Calculated properties

Formula & Space group & Case & Theory & Remark & Result \\
\hline
Cd2Sn2SbAs3 & C2 & - & r2SCAN+rVV10 & - & ΔH_f -0.14 eV atom⁻¹ \\
cubic Sn4Ni3La3 & I-43d, No. 220 & (110) facet, slab: large & RPBE & - & DFT (RPBE) adsorption energy for C* 2.52 eV; DFT (RPBE) adsorption energy for O* -1.52 eV; RPBE adsorption energy of C relative to that of O 4.05 eV \\
orthorhombic AlTi3N & Cmcm, No. 63 & neutral vacant nitrogen site & r2SCAN with the RPA's correction & - & nitrogen vacancy energy E_vac with the random-phase approximation (RPA) correction 4.36 eV \\
Cu2WO4 & P-1 & - & r2SCAN meta-GGA & - & single-particle level of the hole polaron measured from the VBM 0.34 eV; E_ST(h⁺) 0.149 eV \\
monoclinic Ti4ZrN & C2/c, No. 15 & dilute-limit Cr incorporation & DFT (PBEsol) & - & heat of solution of chromium on the zirconium sublattice 0.99 eV; enthalpy of solution of Cr substituting for Zr at the solubility limit 1.16 eV; relaxation volume of Cr on the Zr site -8.2 Å3 \\
TmPd15In4 & P4/mmm & - & r2SCAN meta-GGA & - & shear modulus G 44 GPa; elastic modulus (E) 120 GPa \\
hexagonal IrCo & P-6m2, No. 187 & (0001) facet & r2SCAN meta-GGA & on the Co side of (0001), next to Co & r2SCAN energy of H2O fragments coadsorbed on neighboring sites -1.59 eV \\
rhombohedral Cd5SeS4 & R3m, No. 160 & nitrogen at the sulfur position & the study of a defect (r2SCAN+rVV10, against HSE06's band edges, with one trapped carrier's self-interaction removed) & - & energy of formation of the defect with the Fermi energy at the gap centre, in the growth limit that favours it 2.87 eV \\